DFT results

When the reaction O-SiH2(NMe2)* + NH3 → O-SiH2(NH2)* + HNMe2 (co-reactant's ligand exchange; following O-H* + SiH2(NMe2)2 → O-SiH2(NMe2)* + HNMe2; the grafted Si is bonded to one O of the surface) on hydroxylated α-cristobalite SiO2(101) (single silanols, 4.9 OH/nm²) (computational cell spanning 1.63 nm^2) is calculated with r2SCAN+rVV10, the calculated thin-slab band gap including surface states before the reaction is 5.31 eV and the calculated HOMO–LUMO gap of the thin slab after reaction (including surface states, any gaseous by-product removed) is 6.06 eV. We ran ωB97M-V/C-PCM//B3LYP-D4 on the aqueous oxidation of the Si-Si bond of SiH(SiH3)F-SiH3 (a cluster model of silicon) by ClO⁻ (3 further explicit waters, etchant at 1 mol/L, multistep oxidation) (remark: this method missed its lab check) and found that its Gibbs free energy of the reactant complex relative to the separated reactants at 25 °C is 20.0 kJ/mol, its relative Gibbs energy of the intermediate adduct (25 °C, separated reactants taken as zero) is -7.7 kJ/mol, its Gibbs energy of the second transition state relative to the separated reactants (Si-O forms, Si-Si breaks and O-Cl breaks, 25 °C) is 30.0 kJ/mol and its Gibbs free energy change from the separated reactants to the product complex at 25 °C is -500.9 kJ/mol. We ran r²SCAN on a Ga atom (bonded to 5 O; 3.66 Å from the defect) at an O vacancy (charge +2; the missing O was bonded to 2 In, 1 Ga and 1 Zn; nearest metals In at 2.3 Å, In at 2.5 Å, Ga at 2.5 Å, Zn at 2.5 Å and In at 3.3 Å) in non-crystalline In–Ga–Zn oxide with [In]:[Ga]:[Zn] = 1:2:1 (remark: not checked against measurements; a learned potential made the glass; without the cell's charged background, about 0.2 eV higher per unit of positive charge; with the core hole its sign may differ) and found that its initial-state chemical shift of the Ga 1s binding energy from its mean in the defect-free film is 0.11 eV and its Ga 1s BE shift (initial state only, same atom, defective minus pristine) is 0.24 eV. We ran r²SCAN on an In atom (bonded to 4 O; 3.52 Å from the defect) at interstitial H (charge -1; as a hydroxyl; nearest metals Zn at 2.6 Å, Zn at 2.7 Å, In at 2.7 Å, Ga at 3.0 Å and Zn at 3.2 Å) in non-crystalline In–Ga–Zn oxide with [In]:[Ga]:[Zn] = 2:1:2 (remark: not checked against measurements; a learned potential made the glass; it may ionize in a larger cell; metals trap two of the electrons, and in HSE06 such forms are almost never as stable as charge +1; includes a lasting rearrangement of the glass; without the cell's charged background, about 0.2 eV higher per unit of positive charge; with the core hole its sign may differ) and found that its initial-state chemical shift of the In 1s binding energy from its mean in the defect-free film is 0.05 eV and its In 1s BE shift (initial state only, same atom, defective minus pristine) is -0.04 eV.